{"compound": "CrIrO6Tl", "space_group": "#149", "method": "r2SCAN-L", "remark": "doubtful", "DOS within ~0.4 eV of EF [states/eV per atom]": 0.482, "maximum site-projected spin moment [Bohr magnetons]": 1.913}